First-principles data

Task: estimate the r²SCAN+U+rVV10 result for SrMn2O4 in Ama2.
Answer: volume 12 Å³ per atom

Q: What does HSE06 give for Cd3MnTe4 in Pmn21?
A: The energy of formation is -0.6 eV per atom.

Q: What does r²SCAN give for LaEuAlO4 in I4mm?
A: The energy of formation is -3.4 eV per atom.

Task: estimate the r²SCAN result for Rb2TlPBr6 in Fm-3m.
Answer: density 4.11 g/cm³, energy above competing phases 60 meV/atom and cohesive energy 2.59 eV/atom

Q: What does PBE give for Tl3CoCl5 in I4/mcm?
A: The energy of formation is -0.9 eV per atom.

Task: estimate the PBE result for half-Heusler MgPdSb in F-43m.
Answer: density 6.54 g/cm³, energy above competing phases -111 meV/atom, cohesive energy 3.25 eV/atom and states at Fermi level 0.43 per eV per atom

Q: What does r²SCAN give for Na4SnO4 in P-1?
A: The density is 3.42 g/cm³, the energy above competing phases is 26 meV/atom and the cohesive energy is 3.81 eV/atom.

Q: What does HSE06 give for K2NaAgF6 in Fm-3m?
A: The calculated least direct gap is 2.93 eV and the density is 3.42 g/cm³.

Task: estimate the r²SCAN result for TlAuF4 in P4/m.
Answer: energy of formation -1.5 eV per atom

Q: What does r²SCAN+U+rVV10 give for CrBrCl2 in C2/m?
A: The calculated band gap is 2.2 eV.

Task: estimate the PBE result for ordered Cs0.5Li0.5Cl in P4/nmm.
Answer: volume 30 Å³ per atom

Task: estimate the r²SCAN+U result for Y2Mn3O6 in P-1.
Answer: energy of formation -2.8 eV per atom

Q: What does r²SCAN give for ordered Li4Sn0.5Si0.5 in P4/m?
A: The density is 2.00 g/cm³, the energy above competing phases is 21 meV/atom, the cohesive energy is 2.36 eV/atom and the states at Fermi level is 0.12 per eV per atom.

Task: estimate the r²SCAN result for LiFeTeBr in P4/nmm.
Answer: calculated band gap 0.7 eV

Q: What does HSE06 give for Ca3Mg3Sb4 in R3m?
A: The calculated least direct gap is 1.43 eV.

Q: What does r²SCAN give for LuRu3Ge2 in P6/mmm?
A: The density is 10.40 g/cm³, the energy above competing phases is 138 meV/atom, the cohesive energy is 5.55 eV/atom and the states at Fermi level is 0.66 per eV per atom.